{"formula": "amorphous-phase ZrF₄", "case": "reaction Zr* + 4 F* + 3 Sn(acac)2(g) → Zr vacancy + ZrF(acac)3(g) + 3 SnF(acac)(g) at a top Zr atom (originally bonded to 6 F), 1.39 nm² cell", "xc": "HSE06-D3(BJ)//r2SCAN+rVV10", "remark": "r2SCAN+rVV10 missed its lab check on which materials etch; one site of one small amorphous model", "net reaction energy per atom removed [eV]": 1.91}
{"formula": "InF₃ bulk phase", "sg": "R-3c", "case": "etch reaction InF3(s) + 3 H2O(g) → In(OH)3(g) + 3 HF(g)", "xc": "RPBE//r2SCAN+rVV10", "remark": "only r2SCAN+rVV10 has a lab check's verdict", "net reaction energy per atom removed [eV]": 2.84}
{"formula": "fluorinated (-111) facet of m-ZrO₂ carrying 18.0 F per square nanometre", "case": "reaction Zr* + 4 F* + 3 CH3OH(g) → Zr vacancy + ZrF(OCH3)3(g) + 3 HF(g) at a top Zr atom (originally bonded to 6 F; already out on the surface, 6.4 Å from its lattice site), in a rebuilt form of the surface, 1.33 nm² cell", "xc": "rev-vdW-DF2//r2SCAN+rVV10", "remark": "r2SCAN+rVV10 missed its lab check on which materials etch; the surface has many rebuilt forms, and lower ones may exist; the surface is metastable, as it has a lower form", "net reaction energy per atom removed [eV]": 3.27}
{"formula": "NiCl₂ (10-14) with one NiCl₂ unit added", "case": "reaction Ni* + 2 Cl* + en(g) → NiCl2(en)(g) (en = ethylenediamine) at the added Ni atom (originally bonded to 4 Cl), 1.44 nm² cell", "xc": "HSE06-D3(BJ)//r2SCAN+rVV10", "remark": "not checked against measurements", "net reaction energy per atom removed [eV]": -0.83}